Calculated properties

1. monoclinic HfO2 [P21/c], interstitial H next to interstitial O, net spin 1 μB at charge 0 and 0 μB at charge -1: HSE06 (remark: one charge is never the lowest (negative U)) (0/−) acceptor level above the valence band 1.62 eV, (0/−) acceptor level below the conduction band 4.10 eV
2. gas-phase ion-pair production with cation rearrangement (e⁻ + SeH(NiPr₂) → SeH⁻ + NiPr₂⁺ + e⁻): r2SCAN-D4//ωB97X-D3(BJ) (remark: not checked against measurements) reaction threshold energy from thermochemistry at 0 K 4.34 eV
3. C substituting for Si at the Σ5 (210)[001] symmetric tilt grain boundary in diamond-cubic Si, most stable site, charge 0, one solute atom per 0.99 nm²: r2SCAN distance from the C solute to the nearest Si atom 1.97 Å, Bader charge on the C solute atom -2.54 e, Voronoi polyhedral volume of the C solute atom 13.0 Å^3
4. amorphous phase of In-Ga-Zn-O with 5:1:3 cation stoichiometry, O atom (bonded to 3 In and 1 Zn; to 3 In without the defect; 2.96 Å from the defect) at an O vacancy holding one H (charge -1; as H on metal; the missing O was bonded to 2 In and 2 Zn; nearest metals In at 1.7 Å, In at 2.0 Å, Zn at 2.3 Å, Zn at 2.9 Å and Ga at 3.6 Å): r2SCAN (remark: such values missed their lab check; a learned potential made the glass; it may ionize in a larger cell; metals trap two of the electrons, and in HSE06 such forms are almost never as stable as charge +1) C_Q(¹⁷O) 2.91 MHz, quadrupolar asymmetry 0.09
5. Ir(111) with no preadsorbed species, band of the symmetric Ga-C stretch of CH3 bonded to Ga (one mode per cell) at the reacting site after the step GaMe3 → GaMe2* + Me*, supercell cross-section 1.0 nm²: PBEsol (remark: such values missed their lab check in r2SCAN+rVV10; the product may have lower forms) harm. freq. 500 cm⁻¹
6. Be-Ti co-doped h-BN-like GaN (4.17% Be, 4.17% Ti of cation sites), constrained to be planar, zero external stress, random alloy modelled by one Ga₄₄Be₂Ti₂N₄₈ SQS: r2SCAN+rVV10 effective coordination number of nitrogen 3.4, d_mean(N), bond length 1.921 Å
7. Ru(0001) with no preadsorbed species, band of the antisymmetric Mo-Cl stretch of Cl bonded to Mo and Ru (one mode per cell) at the reacting site after the step MoCl4* → MoCl3* + Cl* (earlier: MoCl5 dissociates at its bond to Cl), supercell cross-section 1.0 nm²: PBEsol (remark: not checked against measurements; the product may have lower forms) integrated IR absorption intensity per cell, polarised along the surface normal 0.8 km/mol
8. pristine α-Al₂O₃(0001), band of the Al-O stretch of O bonded to three Al and Hf (mixed with the antisymmetric Al-O stretch of O bonded to three Al and Hf; Hf-O stretch of O bonded to three Al and Hf; one mode per cell) at the reacting site after the step HfCl4 → HfCl3* + Cl*, supercell cross-section 1.4 nm²: r2SCAN+rVV10 (remark: other bonds also changed, which the equation doesn't show; the product may have lower forms) mean length of the bonds involved in the stretch 1.853 Å, Cartesian interatomic force constant along the bond 5.9 eV/Å², weight of the assigned motion in the band 32 %
9. oxidative addition CoCl₂(g) + CH₄(g) → CoH(CH₃)Cl₂(g): CCSD(T)//ωB97X-D3(BJ) (remark: the same calculation in ωB97M-V missed its lab check on transition metals' reaction enthalpies; spin-contaminated; a species has a lower, rearranged form) 298 K reaction enthalpy 169.2 kJ/mol
10. amorphous InGaZnO₄ loaded with 12.0 nm⁻² HCl, starting from the bare surface, recoil ejection of Ga(OH2) from the surface, single-trajectory MD, 20.41 eV recoil of the whole Ga(OH₂) group along the outward surface normal, 4 Ga-O bonds to the surface, Ga 6.90 Å below the highest atom, 1.16 nm² cell, 0 K, departing fragment including ligands taken along by the kicked atoms and excluding any that broke off: r2SCAN molecular dynamics (remark: may be off, as the trajectory didn't conserve energy well; a learned potential made the glass) normal kinetic energy of the departing fragment at 78.57 fs 4.91 eV, normal kinetic energy of the departing fragment at 95.56 fs 2.38 eV, normal kinetic energy of the departing fragment at 122.76 fs 1.30 eV, normal kinetic energy of the departing fragment at 147.21 fs 3.09 eV, normal kinetic energy of the departing fragment at 165.12 fs 4.13 eV, normal kinetic energy of the departing fragment at 180.3 fs 4.95 eV
11. carbon substituting for silicon with added hydrogen close to the interface of SiO₂ with the (0001) and (000-1) faces of 4H-SiC, d = 6.4 Å into 4H-SiC, interface 2: SiO₂/C-face 4H-SiC(000-1): r2SCAN (remark: one site in one model; the passivant doesn't stay bonded at the defect; not checked against measurements) H binding energy at fixed charge state q = 0 (free-atom reference, positive = bound) 1.73 eV, energy released on capture of an isolated hydrogen atom from vacuum (EF − EV = 0 in 4H-SiC) 2.87 eV, Eb vs. free H atom (EF = Ev + Eg/2 in 4H-SiC, > 0 if bound) 1.73 eV
12. O vacancy with 2 N in place of 2 O beside it near the interface of orthorhombic HfO2(100) on amorphous SiO2, d = 0.7 Å from interface 1, in the o-HfO₂ region: r2SCAN (remark: one site in one model; a metastable level in HSE06; the defect moves or rebonds away from this site; includes a wider rearrangement of the stack; the same calculation in HSE06 missed its lab check) Fermi energy, from the orthorhombic HfO₂ VBM, at which charge states 0 and -1 are equally stable 4.73 eV, Fermi energy, from the orthorhombic HfO₂ VBM, at which charge states -1 and -2 are equally stable 4.38 eV